Calculated properties

InAl3As4 in P-43m, interstitial Pd, an ordered alloy by DD-RSH-CAM -> distance between Pd and its nearest neighbor Al in the +1 charge state 2.55 Å, distance between Pd and its nearest neighbor As in the 0 charge state 2.63 Å